Simulation summary

BiRuSe in P21/c, O on Se's site | DFT-HSE06 (remark: further charges may be stable) | (2+/+) defect level above the top of the valence band: 0.09 eV | (2+/+) defect level below the bottom of the conduction band: 0.86 eV | (+/0) defect level above the top of the valence band: 0.23 eV | (+/0) defect level below the bottom of the conduction band: 0.72 eV
ZnBr2 in I41/acd, Zn vacancy | DFT-HSE06 | (+/0) defect level above the top of the valence band: 0.74 eV | (+/0) defect level below the bottom of the conduction band: 3.77 eV | (0/-) defect level above the top of the valence band: 1.63 eV | (0/-) defect level below the bottom of the conduction band: 2.89 eV | (-/2-) defect level above the top of the valence band: 1.91 eV | (-/2-) defect level below the bottom of the conduction band: 2.61 eV
wurtzite InP in P6₃mc, no. 186, O_P defect | DD-RSH-CAM | (+/0) defect level above the top of the valence band: 1.15 eV | (+/0) defect level below the bottom of the conduction band: 0.40 eV | (0/-) defect level above the top of the valence band: 1.48 eV | (0/-) defect level below the bottom of the conduction band: 0.06 eV
pyrite-type PtAs₂, O_As defect, in the growth environment that most promotes this defect | r²SCAN with HSE06 band edges (remark: further charges may be stable) | midgap formation energy: 1.32 eV